r²SCAN run on hexagonal intermetallic MnCuGa (P6_3/mmc, No. 194) finished: distance between the nearest copper and gallium atoms = 2.40 Å, shortest Mn–Mn distance = 2.75 Å
r2SCAN+rVV10 run on triclinic ScK2P2S7 (P-1, No. 2) finished: ratio of bulk modulus to shear modulus = 2.18, longitudinal sound velocity v_L = 4.16 km s⁻¹, S-wave velocity V_S = 2.22 km s⁻¹, average elastic wave velocity v_m = 2.48 km s⁻¹, characteristic Debye temperature Θ = 254 K, minimum lattice thermal conductivity κ_min = 0.57 W/m-K
r²SCAN run on monoclinic intermetallic Y3Zn7Ga4 (C2/m, No. 12) finished: Ga 4p orbital occupancy per atom = 3.1, occupied Ga 4p band center relative to the Fermi level = -2.88 eV
r²SCAN run on La3Co3Zn (Cmcm) finished: magnetization M = 0.00 μB/atom
r2SCAN+rVV10 run on triclinic C6H5N2Cl (P-1, No. 2) finished: G-modulus = 4.6 GPa, Young's modulus of elasticity = 12.5 GPa, Poisson's ratio (μ) = 0.35, ρ = 1.49 g/cm^3, K = 13.2 GPa, universal elastic anisotropy index = 3.8
r²SCAN run on tetragonal intermetallic W2Rh9Cu (P4/mmm, No. 123) finished: Re(ε) at 633 nm = -2.1, imaginary part of the relative permittivity at 633 nm = 52
r²SCAN run on tetragonal intermetallic V5CrRu4 (P4/mmm, No. 123) finished: E_form = -0.29 eV/atom
r2SCAN+rVV10 run on monoclinic bismuth indium tin selenide (Bi3InSn2Se8) (C2/m, No. 12) finished: valence-band separation E_v1 − E_v2 = 0.18 eV